DFT results

Task: estimate the HSE12s result for Fe2Co (P-3m1) ((0001) biaxial strain, ε = -2.4%).
Answer: magnetic moment per atom 2.6 μB/atom

Task: estimate the MACE-MPA-0 (machine-learned potential) result for ZrRuCoMg (F-43m).
Answer: bulk modulus B0 132 GPa